Formula & Symmetry & Functional & Electronic density of states near the Fermi level (within about 0.4 eV) [states/eV per atom] \\
\hline
Ti₂GeWC₄ & Cm, No. 8 & r2SCAN+rVV10 & 0.305 \\